Calculations on Na on Al's site in alpha-Al2O3 (R-3c) (net spin 2 μB at charge +2 and 3 μB at charge +1, in a metastable form at charge +1) with r2SCAN meta-GGA (remark: the spin is unsure; a lower electronic state was found; one charge would lose its carrier to a band; such values missed their lab check) yield a relaxation energy (charge +1, from the geometry of charge +2) of 4.44 eV.

Calculations on the hydrogen–fluorine complex (H(i)–F(O)) in ordered Hf0.5Zr0.5O2 (Pc) (O site, 1 Hf + 2 Zr neighbours at a mean 2.11 Å, net moment 1 μB at charge -1 and 0 μB at charge -2) with DD-r2SCAN (remark: one charge is never the lowest (negative U); such values missed their lab check) yield a relaxation energy (charge -1, from the geometry of charge -2) of 1.35 eV.

Calculations on interstitial oxygen (O(i)) in o-hafnium oxide (Pca21) (total spin moment of 0 μB in the +2 charge state and 1 μB in the +1 charge state, with a metastable structure in the +1 charge state) with HISS (remark: a lower electronic state was found; one charge is never the lowest (negative U); such values missed their lab check) yield a relaxation energy (charge +2, from the geometry of charge +1) of 2.96 eV, a Huang Rhys factor (charge +2, from the geometry of charge +1) of 44, an effective phonon energy (charge +2, along the +2/+1 configuration coordinate) of 66 meV, a relaxation energy (charge +1, from the geometry of charge +2) of 3.90 eV, a Huang Rhys factor (charge +1, from the geometry of charge +2) of 110 and an effective phonon energy (charge +1, along the +2/+1 configuration coordinate) of 35 meV.

With r2SCAN meta-GGA, we obtain for the fluorine–platinum complex (F(i)–Pt(Si)) in diamond cubic silicon (total spin moment of 1 μB in the 0 charge state and 0 μB in the -1 charge state, with a metastable structure in the -1 charge state) (remark: one charge would lose its carrier to a band; such values missed their lab check) a relaxation energy (charge 0, from the geometry of charge -1) of 0.12 eV, a Huang Rhys factor (charge 0, from the geometry of charge -1) of 7.6, an effective phonon energy (charge 0, along the 0/-1 configuration coordinate) of 16 meV, a relaxation energy (charge -1, from the geometry of charge 0) of 0.10 eV, a Huang Rhys factor (charge -1, from the geometry of charge 0) of 7.0 and an effective phonon energy (charge -1, along the 0/-1 configuration coordinate) of 15 meV.